crystal	case	functional	remark	Arrhenius activation energy of the reaction from the adsorbed state at 400 °C [eV]	log10 of the pre-exponential factor for the reaction from the adsorbed state in s⁻¹ at 400 °C	log10 of the surface reaction rate constant relative to the adsorbed state, k in s⁻¹, T = 400 °C	log10 of the backward rate constant (s⁻¹) at 400 °C	activation energy from the local Arrhenius slope for gaseous product desorption at 400 °C [eV]	base-10 logarithm of the Arrhenius A factor for release of the gaseous product from the surface, in s⁻¹, at 400 °C
OH-terminated amorphous SiO₂ (4.1 OH nm⁻²)	reaction [C7H17NO2Si]H* + MoO2Cl2 → [C7H17NO2Si]MoO2Cl* + HCl at a full inhibitor layer of (3-aminopropyl)triethoxysilane (bound by APTES + H* → SiC7H18NO2* + C2H6O; 1.4 per nm²), less one molecule per cell,, lateral cell area 1.45 nm², under 10 Pa of gas	transition-state theory on r2SCAN+rVV10	not checked against measurements; one patch of a glass that a learned potential made; the slab has a lower form; with estimated vibrations	1.30	14.0	4.2	12.1	0.25	15.0